Formula	System	Method	Remark	Log10 of the net rate per site in s⁻¹, ignoring competing reactions (250 °C)	Log10 of the net rate per site in s⁻¹, ignoring competing reactions (400 °C)	Log10 of the net rate per site in s⁻¹, ignoring competing reactions (550 °C)
pristine TiN(100)	reaction MoO2Cl2 → MoO2Cl* + Cl* at a full inhibitor layer of butylphosphonic acid (bound by BuPO3H2 → PC4H10O3* + ½ H2; 5.6 per nm²), in-plane cell area 1.78 nm², pressure of the gas 10 Pa	transition-state theory on r2SCAN+rVV10	not checked against measurements; from a constrained structure, not a true saddle; its electronic state is in doubt; the final products' energy is unknown; with estimated vibrations	-57.4	-45.1	-37.2